Simulation summary

Mo(CO)₄* dissociation to Mo(CO)₃* and CO* on the silicon-terminated hexagonal MoSi₂(101̄1) surface was studied in harmonic transition-state theory on rev-vdW-DF2 (remark: this method missed its lab check on barriers), where its log10 of the forward rate constant in s⁻¹ (200 °C) equals 7.7, its log10 of the forward rate constant in s⁻¹ (300 °C) equals 8.8, its log10 of the forward rate constant in s⁻¹ (400 °C) equals 9.5 and its log10 of the backward rate constant in s⁻¹ (300 °C, per site at unit coverages) equals 1.7. Within r2SCAN+rVV10, polar orthorhombic (Pca21) Hf0.5Zr0.5O2 with Al on 6.25% of the cation sites and W on 3.12% of the cation sites (stress-free, one quasi-random Zr15Hf14Al2WO64 cell, single domain, axis 1 the long one and 3 along the polarization as counted from fluorite) (remark: not checked against measurements) is found to have a piezoelectric constant e33 of -1.95 C/m², a piezoelectric constant e31 of -2.75 C/m², a piezoelectric constant e32 of -2.04 C/m², a piezoelectric constant e15 of -0.46 C/m² and a piezoelectric constant e24 of 0.73 C/m². Within rev-vdW-DF2, Cu_Pd in Pd(100) (site depth 1.9 Å) (remark: this method missed its lab check on pure metals) is found to have a substitution energy (Cu taken from solid Cu, Pd returned to solid Pd) of -0.28 eV and a segregation energy (from the like site 3.9 Å deep, negative if this site is favored) of -0.03 eV. Within rev-vdW-DF2, AlI₂/Al₃Sc(111) with mixed Al/Sc termination is found to have a net Bader charge on the adsorbate of -0.73 e, a work function change on adsorption (one adsorbate per 1.16 nm²) of 0.09 eV and a highest harmonic wavenumber of the adsorbate of 294 cm-1. A lattice Al atom given an initial recoil energy in AlN [P6₃mc] (wurtzite structure, bonded to 4 N, 192-atom cell at 0 K, kicked about 3° off the line of one of its bonds, away from that neighbour, 67° from pointing at a bonded neighbour, 72° from the c axis, on a line that passes 1.3 Å from the Al atom 4.2 Å ahead, one trajectory after a recoil of 29.7 eV) was studied in PBEsol on r2SCAN geometries (remark: not checked against measurements), where its energy stored in the relaxed damage equals 11.05 eV. Within scalar-relativistic r2SCAN, an isolated system of one neutral rhodium atom and one neutral platinum atom (lowest electronic state found, the interaction energy over the bare nuclei's repulsion) (remark: not checked against measurements) is found to have a screening function (0.4 Å apart) of 0.0625, a screening function (0.45 Å apart) of 0.0487, a screening function (0.5 Å apart) of 0.0385, a screening function (0.6 Å apart) of 0.0252, a screening function (0.7 Å apart) of 0.0169 and a screening function (0.8 Å apart) of 0.0112. An N atom (in a molecule with no bond to the surface; bonded to 2 C and Si; accepting an H bond from O) of intact adsorbed trimethyl(pyrrolidino)silane on α-cristobalite SiO2(101) with 4.9 single silanols per nm² (coverage 0.61 per nm²) was studied in r2SCAN on r2SCAN+rVV10 geometries, where its Bader charge of N (ground state) equals -1.46 e, its Bader charge of N (with the core hole, counting its charge) equals -1.30 e and its adsorbate's gain of Bader electrons with the core hole (which overstates the charge transfer) equals 0.11. The reaction GeH4(g) → GeH3* + H* (dissociative adsorption) at the two atoms of one dimer (bare Ge and bare Ge) on clean Ge(001)-(2×1) under −3.0% biaxial strain (2.41 nm² cell) was studied in r2SCAN+rVV10, where its Ge-Ge distance at the transition state (a bond that the reaction forms) equals 2.87 Å, its H-Ge distance at the transition state (a bond that the reaction forms) equals 1.66 Å, its Ge-H distance at the transition state (a bond that the reaction breaks) equals 1.88 Å and its lower bound on the transition state's imaginary frequency equals 337 cm-1. Within rev-vdW-DF2//r2SCAN+rVV10, the reaction Al* + F* + H2(g) → AlH* + HF(g) at a top Al atom (originally bonded to 4 F and 2 O) on AlOF in amorphous form (in a rebuilt form of the surface, 1.39 nm² cell) (remark: not checked against measurements; one site of one small amorphous model) is found to have a reaction energy of the ligand's uptake of 1.86 eV. wurtzite GaN with Lu on 16.7% of the cation sites (stress-free, one quasi-random Ga40Lu8N48 cell, single domain) was studied in LDA (remark: not checked against measurements), where its elastic constant C11 equals 305 GPa, its elastic constant C12 equals 139 GPa, its elastic constant C13 equals 119 GPa, its elastic constant C33 equals 298 GPa and its elastic constant C44 equals 80 GPa. tetragonal HfO₂:La,Nb (P42/nmc, 6.25% La and 6.25% Nb relative to all cations) (stress-free, one quasi-random Hf28La2Nb2O64 cell) was studied in LDA (remark: the same calculation in r2SCAN+rVV10 missed its lab check), where its mean static permittivity (at fixed strain) equals 50.8, its lowest principal static permittivity (at fixed strain) equals 22.8, its middle principal static permittivity (at fixed strain) equals 58.5 and its highest principal static permittivity (at fixed strain) equals 71.1. Within ωB97M-V/C-PCM//B3LYP-D4, P–O bond rupture on acid hydrolysis of PH(O)(OCH₂CH₃)-OCH₂CH₃ with H₃O⁺ in aqueous medium (3 further explicit waters, etchant at 1 mol/L, associative path) (remark: this method missed its lab check; a structure keeps a stray imaginary mode; probably too high, as the hydronium must stay beside the bond) is found to have a Gibbs energy of the product complex relative to the separated reactants (25 °C) of 20.9 kJ/mol. a T-phase (P4mm) BaTiO₃ (001) layer between two grounded Pt (001) contacts (16 cation planes thick, ending in TiO2 below and BaO above, fcc Pt strained to fit the film, abrupt single-domain model, polarized toward the top interface, reached by spontaneous reversal from the opposite polarity, at the interface that the polarization points away from) was studied in r2SCAN+rVV10 (remark: not checked against measurements), where its distance from the film's outermost cations to the electrode's first plane equals 2.18 Å, its buckling of the electrode's first plane equals 0.00 Å, its Bader charge of the nearer half of the electrode equals 0.49 e/nm², its mean Bader charge of the film's outermost O equals -1.14 e and its greatest height of the film's O beyond its outermost cations equals 0.07 Å. Experiment gives ZrAl3 (phase not stated) a work function of 3.31 eV (1400 K, approximate). Within rev-vdW-DF2, the (001) surface of ZrAl3 [I4/mmm] (outer planes as cut: Zr/Al/Al2/Al at depths of 0.0/0.1/2.3/4.4 Å, axes: 4.0 × 4.0 × 17.3 Å) (remark: not checked against measurements) is found to have a work function of 4.2 eV. the aqueous cleavage of the Si-N bond of Si(OH)3-N(SiH3)2 (a cluster model of silicon nitride) by NH2OH (by its O) (3 further explicit waters, etchant at 1 mol/L, associative path) was studied in LC-ωPBE-D3(BJ)/SMD//B3LYP-D4 (remark: this method missed its lab check; the change with temperature is unreliable; ωB97M-V's Si-N barriers are far below those from measured etch rates), where its log10 of the Eyring rate per bond in s⁻¹ (80 °C, 1 mol/L of etchant) equals -0.6. Within ωB97M-V//PBE0-D3(BJ), the gas-phase reaction Zr(OMe)3(OEt) → Zr(OMe)3 + OEt (remark: not checked against measurements) is found to have a bond dissociation enthalpy at 298 K of 465.4 kJ/mol, a Gibbs energy of reaction at 298 K and 1 bar of 409 kJ/mol, a Gibbs energy of reaction at 500 K and 1 bar of 367 kJ/mol and a Gibbs energy of reaction at 700 K and 1 bar of 325 kJ/mol. MoCl5 adsorbed on a full inhibitor layer of benzotriazole (bound by benzotriazole → C6H5N3*; 2.0 per nm²) on bare molybdenum(110) (1.54 nm² cell, gas at 10 Pa) was studied in transition-state theory on optB88-vdW//r2SCAN+rVV10 (remark: not checked against measurements; the inhibitors move aside, over an unknown barrier; with estimated vibrations), where its log10 of the equilibrium fractional coverage by the intact molecule, ignoring reactions (400 °C) equals 0.0. Within optB88-vdW//rev-vdW-DF2, cyclo[CH(SiH₃)CHCHCHCH]* + * → cyclo[CH(SiH₂)CHCHCHCH]* + H* on CoSi(100) (Co/Si-terminated) (remark: not checked against measurements) is found to have a reaction energy (each species adsorbed separately) of -0.50 eV. the gas-phase reaction SiMe3(CH2Ph) → SiMe3 + CH2Ph was studied in ωB97M(2)//PBE0-D3(BJ), where its bond dissociation enthalpy at 298 K equals 344.2 kJ/mol. W cluster with 2 atoms on W(110) (lowest form found, unreacted with the surface) was studied in RPBE (remark: the same calculation in r2SCAN+rVV10 missed its lab check), where its binding energy per atom against isolated adatoms (positive if bound) equals 0.10 eV, its energy to detach one atom as an isolated adatom equals 0.20 eV, its energy per atom relative to the bulk metal equals 1.12 eV and its binding energy per atom against free atoms (positive if bound) equals 6.53 eV. Within RPBE on r2SCAN geometries, Ir on Ta's site in amorphous Ta39Al14N47 (mean over sites) (remark: not checked against measurements; a learned potential made the glass; some hops don't start from their lowest state; sites were chosen for an easy hop of the host's atom) is found to have a binding energy to a neighbouring Ta vacancy (positive if they attract) of -0.46 eV, a barrier to hop into a neighbouring Ta vacancy of 1.33 eV and an activation energy of the vacancy hop relative to Ta's own (barrier difference less binding) of -0.06 eV. Within r2SCAN-D4/SMD//B3LYP-D4, the aqueous cleavage of the Sn-O bond of Sn(OH)3-OIn(OH)2(H2O) (a cluster model of an oxide of In, Ga, Zn or Sn, such as IGZO or ITO) by H3PO4 (3 further explicit waters, etchant at 1 mol/L, a path on which the metal first binds the new group) (remark: this method missed its lab check; includes the metal's uptake of water; the metal may hold too few waters; forms with a further bridge, which can be much lower, were left out) is found to have a Gibbs energy of the product complex relative to the separated reactants (25 °C) of -108.2 kJ/mol. Within HSE, a Sc atom occupying an In lattice site in bixbyite In₂O₃ [Ia3̄] (in its lowest form at each charge) (remark: the supercell may bias an open shell's anisotropy; not checked against measurements) is found to have a transition level above the valence band top at a hydrostatic volume change of -1.5% (+1/0) of 0.130 eV, a transition level above the valence band top at a hydrostatic volume change of +1.5% (+1/0) of 0.196 eV, a transition level above the valence band top at -2% biaxial strain in the (001) plane in the most favourable orientation (+1/0) of 0.197 eV, a transition level above the valence band top at -1% strain under uniaxial stress along [110] in the most favourable orientation (+1/0) of 0.179 eV and a transition level above the valence band top at +1% strain under uniaxial stress along [110] in the most favourable orientation (+1/0) of 0.177 eV. Within LAK on r2SCAN geometries, an O atom (bonded to 2 Ga and 1 Zn; 2.43 Å from the defect) at interstitial H (charge -1; as H on metal; nearest metals In at 1.9 Å, In at 2.0 Å, Ga at 2.7 Å, Ga at 2.8 Å and Zn at 3.0 Å) in amorphous InGaZnO₄ cooled from the melt at 3 K/ps (remark: such values missed their lab check; a learned potential made the glass; usually not the lowest form at this charge) is found to have a quadrupole coupling C_Q of ¹⁷O of 3.90 MHz. Within r2SCAN with semicore states, a Zn atom (bonded to 4 O at 1.86 to 2.23 Å) in amorphous InGaZnO_x (In/Ga/Zn molar ratio 5/1/3) (defect-free, quenched sample 4) (remark: such values missed their lab check; a learned potential made the glass) is found to have a quadrupole coupling C_Q of ⁶⁷Zn of 38.9 MHz. Within RPBE//rev-vdW-DF2, the fragmentation of surface-bound [Al(CH₃CH(CH₂)CH₃)2(acac)] into Al(CH₃CH(CH₂)CH₃)2 and acac adsorbates on the aluminum/rhodium-terminated (110) facet of RhAl (acac: acetylacetonate) (remark: the barrier may be too low, as DFT didn't follow the whole path; DFT didn't follow the whole path; the reactant is unbound in this method, so this means little) is found to have an activation barrier from the adsorbed reactant of 0.45 eV. Within rev-vdW-DF2, the Langmuir–Hinshelwood step H₂* + F* → HF* + H* on Al-terminated RuAl(100) (remark: this method missed its lab check; the top lies below the separated reactants or products) is found to have an activation barrier from the separately adsorbed reactants of 1.42 eV. Within binary-encounter-Bethe (BEB) theory on Hartree-Fock orbitals with an ωB97M-V threshold, gaseous Mo(NtBu)(NH2)2 (name: diamido(tert-butylimido)molybdenum) (remark: not checked against measurements; Hartree-Fock's electronic state may differ from DFT's; a ground state's spin is unsure) is found to have a total electron-impact ionization cross section at 50 eV of 22.2 Å², a total electron-impact ionization cross section at 70 eV of 23.4 Å², a total electron-impact ionization cross section at 100 eV of 22.8 Å², a total electron-impact ionization cross section at 200 eV of 18.2 Å², a total electron-impact ionization cross section at 500 eV of 10.7 Å² and a total electron-impact ionization cross section at 1000 eV of 6.51 Å². Within GGA-PBEsol, interstitial Zr in Zr2Si [I4/mcm] (remark: the same calculation in r2SCAN missed its lab check on diffusion in compounds; a lower path may exist) is found to have a migration barrier (in the basal plane) of 0.29 eV and an activation energy of diffusion, formation plus migration (in the basal plane, stoichiometric crystal at 300 °C) of 6.16 eV. the Nb vacancy on Al-terminated D022 Al3Nb(110) (ideal cut, lowest-energy termination) was studied in r²SCAN (remark: not checked against measurements; a lower path may exist; may include the magnetism of the slab's underside; uses lower magnetic states in which it wasn't relaxed; an unusually large prefactor, for which the harmonic approximation is untested), where its Vineyard attempt frequency (along [-110]) equals 2300 THz. A Si self-interstitial in β-Si₃N₄ (charge +2, C1 symmetry, atom: the defect's Si, with 4 N as neighbours) was studied in RPBE at r2SCAN's lattice, where its single-atom (Einstein) wavenumber (stiffest axis, with all other atoms held) equals 273 cm-1. amorphous indium gallium zinc oxide (In:Ga:Zn = 10:1:1 in atomic ratio) with interstitial hydrogen (mean over sites) was studied in DD-PBE0 (remark: a learned potential made the glass; not checked against measurements; some of its traps are shallow in r2SCAN, and may ionise in a larger cell), where its energy as a hydroxyl beside two trapped electrons less that as a hydride (charge -1) equals -0.36 eV.